PBE0-D3(BJ)//ωB97X-D3(BJ) gives the homogeneous gas-phase silylation step AlH(CH3)2 + SiH2Cl2 → Al(SiHCl2)(CH3)2 + H2 (remark: not checked against measurements) a reaction enthalpy at 298 K of -3.6 kJ/mol.

ωB97M(2)//PBE0-D3(BJ) predicts that the gas-phase reaction AlH2(NHMe) → AlH3 + HN=CH2 (remark: not checked against measurements) has a reaction enthalpy at 298 K of 205.1 kJ/mol.

PW6B95-D3(BJ)//ωB97X-D3(BJ) predicts that the gas-phase oxidative addition Pt(acac)2 + Si2H6 → Pt(SiH3)2(acac)2 (acac: acetylacetonate) (remark: the same calculation in ωB97M-V missed its lab check on transition metals' reaction enthalpies) has a reaction enthalpy at 298 K of -77.1 kJ/mol.

PBE0-D3(BJ)//ωB97X-D3(BJ) predicts that the vapor-phase exchange reaction of RhCl(PF3)2 with SiH3N(CH3)2 yielding Rh(N(CH3)2)(PF3)2 and SiH3Cl (remark: not checked against measurements) has a reaction enthalpy at 298 K of 20.8 kJ/mol.

CCSD(T)//PBE0-D3(BJ) predicts that the gas-phase reaction SbH2(NEtMe) → SbH3 + MeN=CHMe (remark: not checked against measurements) has a reaction enthalpy at 298 K of 52.1 kJ/mol.

ωB97M-V//ωB97X-D3(BJ) gives the gas-phase protolysis SiH2I2 + N2H4 → SiHI2NHNH2 + H2 a reaction enthalpy at 298 K of -60.4 kJ/mol, a Gibbs energy of reaction at 100 °C and 1 bar of -46.6 kJ/mol, a Gibbs energy of reaction at 200 °C and 1 bar of -42.9 kJ/mol, a Gibbs energy of reaction at 300 °C and 1 bar of -39.5 kJ/mol and a Gibbs energy of reaction at 400 °C and 1 bar of -36.2 kJ/mol.

r2SCAN-D4//ωB97X-D3(BJ) predicts that the abstraction reaction AlH(CH3)2 + Cl → AlH(CH2)(CH3) + HCl in the gas phase has a reaction enthalpy at 298 K of -34.1 kJ/mol.

ωB97M-V//ωB97X-D3(BJ) gives the gas-phase ligand exchange Pt(MeCp)(CH3)3 + AlCl3 → Pt(MeCp)(CH3)2Cl + Al(CH3)Cl2 (remark: not checked against measurements) a reaction enthalpy at 298 K of 62.8 kJ/mol, a Gibbs energy of reaction at 100 °C and 1 bar of 58.7 kJ/mol, a Gibbs energy of reaction at 200 °C and 1 bar of 57.5 kJ/mol, a Gibbs energy of reaction at 300 °C and 1 bar of 56.3 kJ/mol and a Gibbs energy of reaction at 400 °C and 1 bar of 55.0 kJ/mol.

rev-vdW-DF2//PBE0-D3(BJ) predicts that the gas-phase reaction SiH3OCH(CH3)2 → SiH2OCH(CH3)2 + H (remark: not checked against measurements) has a reaction enthalpy at 298 K of 371.8 kJ/mol.

PBE0-D3(BJ) predicts that the gas-phase reaction Nb(NMe2)5 + HF → NbF(NMe2)4 + HNMe2 (remark: not checked against measurements) has a reaction enthalpy at 298 K of -104.4 kJ/mol and a reaction entropy at 298 K and 1 bar of 52 J/(mol K).

ωB97M(2)//PBE0-D3(BJ) gives the gas-phase reaction MoCpEt(CO)3 + H2 → MoCpH(CO)3 + C2H6 (remark: not checked against measurements) a reaction enthalpy at 298 K of -89.1 kJ/mol.

ωB97M-V//ωB97X-D3(BJ) predicts that the gas-phase abstraction Ir(acac)(CO)2 + H → Ir(CH3C(O)CHC(CH2)O)(CO)2 + H2 (acac: acetylacetonate) (remark: this method missed its lab check on transition metals' reaction enthalpies) has a reaction enthalpy at 298 K of -36.2 kJ/mol, a Gibbs energy of reaction at 100 °C and 1 bar of -43.2 kJ/mol, a Gibbs energy of reaction at 200 °C and 1 bar of -45.6 kJ/mol, a Gibbs energy of reaction at 300 °C and 1 bar of -48.2 kJ/mol and a Gibbs energy of reaction at 400 °C and 1 bar of -50.8 kJ/mol.